Calculated properties

crystal, system, theory, remark, result
the gas-phase insertion NbH3Cp2 + SiCl2 → NbH2(SiHCl2)Cp2, -, ωB97M-V//ωB97X-D3(BJ), this method missed its lab check on transition metals' reaction enthalpies, ΔHr(T = 298 K) -217.4 kJ mol⁻¹; ΔGr at 1 bar and 100 °C -148.9 kJ mol⁻¹; ΔGr at 1 bar and 200 °C -130.1 kJ mol⁻¹; ΔGr at 1 bar and 300 °C -111.4 kJ mol⁻¹; ΔGr at 1 bar and 400 °C -92.9 kJ mol⁻¹
gas-phase ligand exchange GaF3 + Si(CH3)3(N(CH3)2) → Ga(N(CH3)2)F2 + SiF(CH3)3, -, PBE0-D3(BJ)//ωB97X-D3(BJ), not checked against measurements, ΔHr(T = 298 K) -74.1 kJ mol⁻¹
reaction of GaH₂(C₂H₅) with H₂ to form GaH₃ and C₂H₆ in the gas phase, -, CCSD(T)//ωB97X-D3(BJ), -, ΔHr(T = 298 K) -25.0 kJ mol⁻¹
gas-phase ligand exchange Hf(N(CH3)2)3Cp + AlCl3 → Hf(N(CH3)2)2CpCl + Al(N(CH3)2)Cl2, -, ωB97M-V//ωB97X-D3(BJ), not checked against measurements, ΔHr(T = 298 K) -63.8 kJ mol⁻¹; ΔGr at 1 bar and 100 °C -65.3 kJ mol⁻¹; ΔGr at 1 bar and 200 °C -65.9 kJ mol⁻¹; ΔGr at 1 bar and 300 °C -66.5 kJ mol⁻¹; ΔGr at 1 bar and 400 °C -67.1 kJ mol⁻¹
reaction of SiBr₄ with (CH₃)₂NNH₂ to form SiBr₃NHN(CH₃)₂ and HBr in the gas phase, -, r2SCAN-D4//ωB97X-D3(BJ), -, ΔHr(T = 298 K) 1.7 kJ mol⁻¹
"homogeneous gas-phase step Rh(Me-amd)(CO)₂ + Br ⟶ Rh(CH₃NC(CH₂)NCH₃)(CO)₂ + HBr, with Me-amd = N,N'-dimethylacetamidinate", "Me-amd: N,N'-dimethylacetamidinate", PW6B95-D3(BJ)//ωB97X-D3(BJ), the same calculation in ωB97M-V missed its lab check on transition metals' reaction enthalpies, ΔHr(T = 298 K) 34.8 kJ mol⁻¹
gas-phase formation of SiClF₃ and TiCl₃F from SiF₄ and TiCl₄ via ligand exchange, -, r2SCAN-D4//ωB97X-D3(BJ), not checked against measurements, ΔHr(T = 298 K) 29.6 kJ mol⁻¹
gas-phase oxidative addition Cu(hfac) + SiH2Cl2 → CuH(SiHCl2)(hfac), hfac: hexafluoroacetylacetonate, PBE0-D3(BJ)//ωB97X-D3(BJ), "the same calculation in ωB97M-V missed its lab check on transition metals' reaction enthalpies; a species has a lower, rearranged form; a species is a high-lying triplet, not what would really form", ΔHr(T = 298 K) 175.4 kJ mol⁻¹
gas-phase ligand exchange Sc(Me-amd)Cp2 + Si2H6 → ScHCp2 + CH3NC(CH3)N(CH3)SiH2SiH3, "Me-amd: N,N'-dimethylacetamidinate", PBE0-D3(BJ)//ωB97X-D3(BJ), not checked against measurements, ΔHr(T = 298 K) 142.3 kJ mol⁻¹
gas-phase formation of HfClI₃ and SiCl₃I from HfI₄ and SiCl₄ via ligand exchange, -, r2SCAN-D4//ωB97X-D3(BJ), not checked against measurements, ΔHr(T = 298 K) 3.4 kJ mol⁻¹
the gas-phase ligand exchange Ru(CH2CHCH2)2(cod) + SiH3N(CH3)2 → Ru(CH2CHCH2)(N(CH3)2)(cod) + SiH3CH2CHCH2, "cod: 1,5-cyclooctadiene", r2SCAN-D4//ωB97X-D3(BJ), not checked against measurements, ΔHr(T = 298 K) 137.0 kJ mol⁻¹
gas-phase silylation Ti(N(CH3)2)2Cl2 + Si2H6 → Ti(N(CH3)2)(SiH3)Cl2 + SiH3N(CH3)2, -, ωB97M-V//ωB97X-D3(BJ), not checked against measurements, ΔHr(T = 298 K) 57.0 kJ mol⁻¹; ΔGr at 1 bar and 100 °C 51.1 kJ mol⁻¹; ΔGr at 1 bar and 200 °C 49.7 kJ mol⁻¹; ΔGr at 1 bar and 300 °C 48.4 kJ mol⁻¹; ΔGr at 1 bar and 400 °C 47.2 kJ mol⁻¹